Simulation summary

Crystal  Space group  System  Functional  Remark  Result
O-terminated TiN(111) (1 ML of O on the sites of the next N layer, with H on one third of the O atoms)  -  B atom (bonded to 3 F, and to O of the surface) of intact adsorbed BF3, coverage 1.08 per nm²  r²SCAN on r²SCAN+rVV10 geometries  an idealized termination  ground-state q$_{Bader}$(B) 2.46 e; Bader charge of B with the core hole (hole charge included) 2.26 e; Bader electrons gained by the adsorbate upon core-hole creation (overestimates the charge transfer) 0.57
c-boron nitride  -  Si$_{\mathrm{B}}$–H$_{\mathrm{i}}$ pair, charge 0, atom: B with 4 N at 1.57 to 1.60 Å, 1.6 Å from the defect  DFT (r2SCAN)  -  B Bader charge q (ground state) 2.19 e; change in B Bader charge relative to the perfect crystal 0.00 e
wurtzite GaN  P63mc  B on Ga's site next to a vacancy of N, charge +1, atom: B with 3 N at 1.53 Å, part of the defect  DFT (r2SCAN)  the vacancy's electrons may be shared out unevenly  B Bader charge q (ground state) 2.19 e
4H-silicon carbide  -  B$_{\mathrm{C}}$–O$_{\mathrm{i}}$ pair, 4H polytype, charge -1, on the C site with 4 Si at 1.89 Å, atom: B with 1 O at 1.43 Å and 3 Si at 1.89 to 1.90 Å, part of the defect  DFT (r2SCAN)  -  B Bader charge q (ground state) -1.34 e
bare amorphous InGaZnO4  -  B atom (bonded to 3 F, and to O of the surface) of intact adsorbed BF3, coverage 0.86 per nm²  r²SCAN on r²SCAN+rVV10 geometries  one small patch, and a learned potential made the glass  ground-state q$_{Bader}$(B) 2.45 e; Bader charge of B with the core hole (hole charge included) 2.29 e; Bader electrons gained by the adsorbate upon core-hole creation (overestimates the charge transfer) 0.46
clean (111) surface of iridium  -  B atom (in BCl2; bonded to 2 Cl, and to 2 Ir of the surface) of the adsorbed product of the step BCl3 → BCl2* + Cl*, coverage 0.98 per nm²  r²SCAN on r²SCAN+rVV10 geometries  the product may have lower forms  ground-state q$_{Bader}$(B) 1.22 e; Bader charge of B with the core hole (hole charge included) 0.05 e; Bader electrons gained by the adsorbate upon core-hole creation (overestimates the charge transfer) 1.38
bare RuAl(110) surface  -  B atom (bonded to 3 C, and to 2 Ru of the surface) of intact adsorbed BMe3, coverage 1.00 per nm²  r²SCAN on r²SCAN+rVV10 geometries  -  ground-state q$_{Bader}$(B) 1.60 e; Bader charge of B with the core hole (hole charge included) -0.18 e; Bader electrons gained by the adsorbate upon core-hole creation (overestimates the charge transfer) 0.87
a-SiO$_{2}$ (4.1 OH/nm²)  -  B atom (bonded to 3 F, and to O of the surface) of intact adsorbed BF3, coverage 0.69 per nm²  r²SCAN on r²SCAN+rVV10 geometries  one small patch, and a learned potential made the glass; the surface is metastable, as it has a lower form; at best metastable, as a reacted form is lower  ground-state q$_{Bader}$(B) 2.46 e; Bader charge of B with the core hole (hole charge included) 2.35 e; Bader electrons gained by the adsorbate upon core-hole creation (overestimates the charge transfer) 0.37